DFT results

When a germanium vacancy (V_Ge) near the interface of SiO2 with (001)-oriented Si0.5Ge0.5 biaxially strained to match silicon (9.1 Å into the Si0.5Ge0.5 from interface 2, site bonded to 2 Ge + 2 Si, E_F at the Si0.5Ge0.5 VBM, vs. Ge) is calculated with hybrid DFT (HSE06) (remark: one site in one model; not checked against measurements), the formation energy of the +1 charge state is 3.80 eV, the formation energy of the 0 charge state is 3.45 eV, the formation energy of the -3 charge state is 5.10 eV and the formation energy of the -4 charge state is 6.40 eV. When SiH3SiH2 on F-precovered Ru(0001) (11.8 F/nm²) (1.02 nm² of surface per periodic cell) is calculated with rev-vdW-DF2 (remark: this method missed its lab check on clean surfaces; an adsorbed state may be short-lived), the formation energy w.r.t. SiH4(g) + H2(g) is -1.41 eV. We ran r2SCAN+rVV10//rev-vdW-DF2 on Al(CH3CH(CH2)CH3)2 adsorbed on Al-terminated D023-ZrAl3(110) (remark: the same calculation in rev-vdW-DF2 missed its lab check; some starts fell apart, so it may be short-lived) and found that its formation energy (reference species: Al(s), CH4(g), H2(g)) is 4.66 eV. We ran HISS on O_i close to the Si(110)–SiO2 boundary (0.5 Å into the Si from interface 2, bonded to 2 Si at charge 0, Fermi level at the VBM of Si, against O2 molecules) (remark: one site in one model; not checked against measurements) and found that its formation energy of the 0 charge state is -3.46 eV. When CH2OH on Rh(211) with 1.7 hfac nm⁻² preadsorbed (1.78 nm² cell, hfac: hexafluoroacetylacetonate) is calculated with rev-vdW-DF2 (remark: this method missed its lab check on clean surfaces; the layer has a lower arrangement that the search missed; the search may have missed a lower arrangement of the layer), the formation energy referenced to gas-phase CH4, H2O and H2 is 0.42 eV. When CH2C(CH)O adsorbed on Al/Ru-terminated RuAl(110) is calculated with r2SCAN+rVV10//rev-vdW-DF2 (remark: the same calculation in rev-vdW-DF2 missed its lab check; the slab's lower magnetic state isn't used), the formation energy referenced to gas-phase CH4, H2O and H2 is 2.86 eV. When an O vacancy near the interface of orthorhombic HfO2(100) on amorphous SiO2 (0.3 Å into the orthorhombic HfO2 from interface 1, at a site bonded to 2 Hf + 1 Si, Fermi level at the VBM of orthorhombic HfO2, against O2 molecules) is calculated with HISS (remark: one site in one model; not checked against measurements), the formation energy of the +2 charge state is -3.01 eV, the formation energy of the 0 charge state is 5.90 eV, the formation energy of the -1 charge state is 11.64 eV and the formation energy of the -2 charge state is 17.51 eV. When an As vacancy near the interface of Al2O3 on Ga-terminated GaAs(001) (1.7 Å into the GaAs from interface 1, the upper cation-terminated (001) face of GaAs against Al2O3, at a site bonded to 4 Ga, Fermi level at the VBM of GaAs, against grey As) is calculated with DFT (r2SCAN) (remark: one site in one model; the defect moves or rebonds away from this site; includes a wider rearrangement of the stack; not converged with the cell's size; not checked against measurements), the formation energy of the +3 charge state is 3.46 eV and the formation energy of the +2 charge state is 2.67 eV. We ran RPBE//rev-vdW-DF2 on CH3CCHC(CH2)O on η2-CuAl(001) with mixed Al/Cu termination (cell axes ordered b < c < a) (remark: the same calculation in rev-vdW-DF2 missed its lab check) and found that its formation energy referenced to gas-phase CH4, H2O and H2 is 5.53 eV. We ran HISS on substitutional Si on the C site near the Al2O3/4H-SiC(0001) interface (5.8 Å into the 4H-SiC from interface 2, the C face, (000-1), of 4H-SiC against Al2O3, at a site bonded to 4 Si, Fermi level at the VBM of 4H-SiC, against Si and graphite) (remark: one site in one model; not checked against measurements) and found that its formation energy of the +2 charge state is 3.75 eV, its formation energy of the +1 charge state is 3.55 eV and its formation energy of the 0 charge state is 4.01 eV. When F on O's site in amorphous In-Ga-Zn oxide (In:Ga:Zn = 2:3:1) (at an O site originally bonded to Ga at 1.88 Å, Ga at 2.02 Å, Zn at 2.12 Å, In at 2.22 Å, Fermi level at the conduction band minimum, against ½F2 and ½O2) is calculated with DFT (r2SCAN) (remark: a learned potential made the glass; not checked against measurements; one site in one model; includes a lasting rearrangement of the glass), the energy required to form the defect in charge state +1 is -1.05 eV. We ran HISS on Ga on Al's site near the interface of Al2O3 on Al0.25Ga0.75N(0001) (2.2 Å into the amorphous Al2O3 from interface 1, the Ga face, (0001), of Al0.25Ga0.75N against Al2O3, at a site bonded to 5 O, Fermi level at the VBM of Al0.25Ga0.75N, against α-Ga and fcc Al) (remark: one site in one model; a hybrid's energy for a metal is a doubtful reference; not checked against measurements) and found that its formation energy of the 0 charge state is 2.95 eV. We ran DFT (r2SCAN) on near-interfacial nitrogen vacancy in the Si2N2O/Si(001) system (3.3 Å into a-Si2N2O from interface 1, 3 Si neighbors, E_F = E_VBM(Si), N2 molecule reference) (remark: one site in one model; not checked against measurements) and found that its formation energy of the +1 charge state is 4.27 eV, its formation energy of the 0 charge state is 4.49 eV and its formation energy of the -1 charge state is 5.31 eV. When an O vacancy near the interface of SiO2 on Si0.75Ge0.25(110) strained to Si (3.5 Å into the amorphous SiO2 from interface 1, at a site bonded to 2 Si, Fermi level at the VBM of Si0.75Ge0.25, against O2 molecules) is calculated with hybrid DFT (HSE06) (remark: one site in one model; not checked against measurements), the formation energy of the 0 charge state is 5.66 eV. When Zn_Al point defect close to the interface of amorphous Al2O3 on amorphous In3GaZn2O8 (4.8 Å into the amorphous Al2O3 from interface 2, at a site bonded to 5 O, Fermi level at the VBM of amorphous In3GaZn2O8, against hcp Zn and fcc Al) is calculated with DFT (r2SCAN) (remark: one site in one model; not checked against measurements), the formation energy of the -1 charge state is 5.99 eV. When CH3CC adsorbed on Si-terminated RhSi(011) (MnP type, axes b < a < c) carrying 15.2 preadsorbed Si per nm² (1.58 nm² of surface per periodic cell) is calculated with RPBE//rev-vdW-DF2 (remark: the same calculation in rev-vdW-DF2 missed its lab check on clean surfaces), the formation energy w.r.t. CH4(g) + H2(g) is 4.47 eV and the shift in adsorption energy vs. the clean surface (positive if weaker) is -0.01 eV. When F_O in amorphous In-Ga-Zn-O (In:Ga:Zn = 2:1:1) (fourfold oxygen site, bonds before substitution 1.86 and 1.88 Å to Ga, 2.10 Å to Zn and 2.14 Å to In, ε_F at the CBM, ½F2 and ½O2 as references) is calculated with HSE06 (relaxed in HSE06) (remark: a learned potential made the glass; not checked against measurements; one site in one model; includes a lasting rearrangement of the glass), the energy required to form the defect in charge state +1 is -0.26 eV. We ran DFT (r2SCAN) on oxygen vacancy in amorphous In–Sn–O (In:Sn = 5:1) (averaged over sites, Fermi level at E_C, chemical potential from ½O2) (remark: a learned potential made the glass; not checked against measurements) and found that its energy required to form the defect in charge state +2 is 1.54 eV. We ran optB88-vdW//rev-vdW-DF2 on adsorbed TiCl on Al-terminated Al3Ti(110) carrying 10.7 pre-adsorbed C per nm² (1.4 nm² of surface per periodic cell) (remark: the same calculation in rev-vdW-DF2 missed its lab check on clean surfaces; the surface itself rearranges; an adsorbed state may be short-lived; the layer has a lower arrangement that the search missed; may include a further rebuilding of the surface) and found that its formation energy (reference species: Ti(s), HCl(g), H2(g)) is -3.86 eV. We ran RPBE//rev-vdW-DF2 on Co(PF3) adsorbed on the Co/Si termination of CoSi2(110) (remark: the same calculation in rev-vdW-DF2 missed its lab check) and found that its ΔE_form (ref. Co(s), HF(g), PH3(g), H2(g)) is -2.95 eV. We ran hybrid DFT (HSE06) on H_i close to the Ge(001)–SiO2 boundary (1.0 Å into the amorphous SiO2 from interface 2, bonded to 1 O at charge +1, bonded to 1 O at charge -1, Fermi level at the VBM of Ge, against H2 molecules) (remark: one site in one model; the H stays a proton, with its electrons on the stack's own atoms; not checked against measurements) and found that its formation energy of the 0 charge state is 0.66 eV. We ran RPBE//rev-vdW-DF2 on CH2CHCHC adspecies on the Al termination of Ni2Al3(10-11) (remark: the same calculation in rev-vdW-DF2 missed its lab check) and found that its formation energy w.r.t. CH4(g) + H2(g) is 4.39 eV. We ran optB88-vdW//rev-vdW-DF2 on Cu(CH3C(CH2)CH3) adsorbed on Al/Cu-terminated θ-CuAl2(101) (remark: the same calculation in rev-vdW-DF2 missed its lab check) and found that its formation energy (reference species: Cu(s), CH4(g), H2(g)) is 2.62 eV. We ran HISS on near-interface V_O, monoclinic ZrO2(001) on amorphous SiO2 (1.9 Å into the amorphous SiO2 from interface 2, at a site bonded to 2 Si, Fermi level at the VBM of monoclinic ZrO2, against O2 molecules) (remark: one site in one model; not converged with the cell's size; not checked against measurements) and found that its formation energy of the +2 charge state is -1.20 eV.